DFT results

With DFT-r2SCAN, we obtain for RuCo2Al3 (space group P4/mmm) a DOS within ~0.2 eV of E_F of 0.327 states/eV per atom.
Calculations on the (100) face of CsNaTe (space group P4/nmm) (d_slab = 5.2 Å) with DFT-HSE06 yield a mean nearest-neighbour (NN) spacing of 3.215 Å, a geometric slab thickness excluding atomic radii of 3.520 Å and a minimum interatomic distance of 3.017 Å.
With DFT-r2SCAN, we obtain for a neutral Si_i center in Zr2Pt3PdSi4 (space group P-4m2) (simulation box of 40 atoms) (remark: doubtful: a reported test of magnetic order or of stability may not show what is said of it) a maximum atomic displacement in the host lattice of 1.575 Å.
With DFT-r2SCAN, we obtain for a Sb_Si center in Mg2YSi2 (space group P2/m) (on 1 of 12 sublattice sites) an energy of substitution of 0.3 eV.
Calculations on Fe3Co4NiB4 (space group Cm) with DFT-PBEsol yield a DOS within ~0.4 eV of E_F of 0.905 states/eV per atom, a near-E_F spin polarization of -39.94 % and a maximum atom-resolved spin moment of 1.969 μ_B.
Calculations on a neutral V_N center (site 1 of 7) in Sc3InAl3N7 (space group Cm) (simulation box of 42 atoms) with DFT-PBEsol yield a theoretical width of the largest electronic gap close to E_F of 1.039 eV and a theoretical occupied-unoccupied gap of 0.000 eV.
Calculations on InAlTe2 (space group R3m) with PET-OMAD-S (machine-learned potential) yield an enthalpy of formation of -0.3 eV/atom.
With r²SCAN+rVV10, we obtain for a Zn_Al center in CaTi2O4-type magnesium aluminium oxide (on 1 of 20 sublattice sites) a net spin magnetic moment per cell of 1 μ_B and a maximum atom-resolved spin moment of 0.288 μ_B.
Calculations on a neutral V_Pd center in Ba8Pd3Cu (space group R-3m) (simulation box of 24 atoms) with r²SCAN+D3(BJ)-ATM+SOC yield a DOS within ~0.4 eV of E_F of 0.855 states/eV per atom.
With rVV10, we obtain for ScSeCl (space group Pmmn) (remark: without LO-TO splitting) a top zone-centre optical mode of 307 cm-1.
With vdW-DF3-opt1, we obtain for Te substituting for Se in Hf6CoSe2 (space group P31m) (1 in 6) a DOS within ~0.4 eV of E_F of 0.629 states/eV per atom.
Calculations on a Cu_Fe center in Ba3FeO4 (space group R-3c) (on 1 of 4 sublattice sites) with DFT-HSE06 (remark: doubtful) yield a theoretical width of the largest electronic gap close to E_F of 1.623 eV.
Calculations on the (10-10) face of Ca2PdAl3 (space group P63/mmc) (d_slab = 9.7 Å) with DFT-PBEsol yield a surface formation energy of 0.9 J/m^2.
Calculations on the (010) surface of RbNa2Bi (space group Pmmn) (10.8 Å film) with DFT-HSE06 yield a CBM depth below vacuum of 2.4 eV.
Calculations on the (11-20) face of SrAlSiH (space group P3m1) (d_slab = 8.4 Å) with DFT-PBEsol yield a CBM depth below vacuum of 3.6 eV.
Calculations on a Sc_Pt center in Cu3Au-type TiPt3 (doped with 16.7% scandium) with DFT-r2SCAN yield a DOS within ~0.4 eV of E_F of 0.824 states/eV per atom.